Calculated properties

We ran r²SCAN+SOC on the (100) face of Hf₂NiZnN (P4/nmm, tetragonal) (6.8-Å-thick slab) (remark: doubtful: it includes the strain energy of another functional's geometry) and found that its specific surface energy is 1.87 J/m2.

We ran r2SCAN on the (001) face of AgSn₂Bi (P2₁/m, monoclinic) (11.1-Å-thick slab) (remark: doubtful: it includes the strain energy of another functional's geometry) and found that its specific surface energy is 0.34 J/m2.

When the (100) surface of CoVS3 (P21/m) (5.8 Å film) is calculated with GAM (remark: doubtful: it includes the strain energy of another functional's geometry), the specific surface energy is 0.41 J/m2.

We ran r2SCAN on the (110) face of VCrIrSi (F4̄3m, cubic) (4.1-Å-thick slab) (remark: doubtful: it includes the strain energy of another functional's geometry) and found that its specific surface energy is 1.93 J/m2.

When the (112̄0) face of Mo₂Ru₅ (R3̄m, rhombohedral) (5.4-Å-thick slab) is calculated with PET-OMat-S (machine-learned potential), the specific surface energy is 2.51 J/m2.

We ran rev-vdW-DF2 on the (001) face of BaMgS₂ (Pnma, orthorhombic) (20.7-Å-thick slab) (remark: doubtful: it includes the strain energy of another functional's geometry) and found that its specific surface energy is 0.71 J/m2.

We ran HSE06 on the (110) face of IrGe (Pnma, orthorhombic) (7.5-Å-thick slab) (remark: doubtful: it includes the strain energy of another functional's geometry) and found that its specific surface energy is 1.97 J/m2.

We ran SOGGA on the (110) face of VRu₂Zn (Fm3̄m, cubic) (4.2-Å-thick slab) (remark: doubtful: it includes the strain energy of another functional's geometry) and found that its specific surface energy is 2.60 J/m2.

We ran revTPSS on the (112̄0) face of Na₄HgP₂ (R3̄m, rhombohedral) (7.5-Å-thick slab) (remark: doubtful: it includes the strain energy of another functional's geometry) and found that its specific surface energy is 0.41 J/m2.

When the (110) face of TaCuZn₂ (P4mm, tetragonal) (4.0-Å-thick slab) is calculated with PBEsol, the specific surface energy is 1.79 J/m2.

When the (10-10) surface of Au5Ag (P-62m) (17.2 Å film) is calculated with SevenNet-0 (machine-learned potential), the specific surface energy is 0.85 J/m2.

We ran PBEsol on the (010) face of Ta₃Al (Cmcm, orthorhombic) (4.7-Å-thick slab) and found that its specific surface energy is 2.45 J/m2.

When the (110) face of TaMoN (P4/nmm, tetragonal) (4.3-Å-thick slab) is calculated with HSE06 (remark: doubtful: it includes the strain energy of another functional's geometry), the specific surface energy is 2.50 J/m2.

We ran vdW-DF-cx on the (112̄0) face of Ni₂Au₃CuSn₆ (P3̄1m, trigonal) (7.2-Å-thick slab) (remark: doubtful: it includes the strain energy of another functional's geometry) and found that its specific surface energy is 1.09 J/m2.

We ran PBEsol on the (101̄0) face of Hf₄CN₃ (P3̄m1, trigonal) (10.9-Å-thick slab) and found that its specific surface energy is 2.60 J/m2.

We ran HSE06 on the (110) face of Hf₂MnIr (P4/mmm, tetragonal) (9.0-Å-thick slab) (remark: doubtful: it includes the strain energy of another functional's geometry) and found that its specific surface energy is 1.53 J/m2.

We ran PBEsol on the (010) face of LaCo₂Ga₅ (Immm, orthorhombic) (13.7-Å-thick slab) and found that its specific surface energy is 1.45 J/m2.

We ran LDA on the (010) face of In₂Ga₃N₃As₂ (Cm, monoclinic) (7.2-Å-thick slab) (remark: doubtful: it includes the strain energy of another functional's geometry) and found that its specific surface energy is 0.93 J/m2.

We ran HSE03 on the (001) surface of Pd6CuAl2 (Fmmm) (6.1 Å film) (remark: doubtful: it includes the strain energy of another functional's geometry) and found that its specific surface energy is 1.56 J/m2.

We ran r2SCAN on the (101̄0) face of CaNi₂Ga (P6₃/mmc, hexagonal) (3.5-Å-thick slab) and found that its specific surface energy is 1.66 J/m2.

When the (110) face of IrRh₂Ni₂Al₅ (P4/mmm, tetragonal) (4.2-Å-thick slab) is calculated with SG4 (remark: doubtful: it includes the strain energy of another functional's geometry), the specific surface energy is 2.15 J/m2.

When the (112̄0) face of Zr₂NiP₂ (P6₃/mmc, hexagonal) (7.5-Å-thick slab) is calculated with PBEsol, the specific surface energy is 2.25 J/m2.

When the (010) face of Ag₂ClBr (Fmm2, orthorhombic) (17.7-Å-thick slab) is calculated with r2SCAN, the specific surface energy is 0.10 J/m2.

We ran PET-OMat-S (machine-learned potential) on the (110) face of La₅NS₄ (I4/mmm, tetragonal) (11.5-Å-thick slab) and found that its specific surface energy is 0.43 J/m2.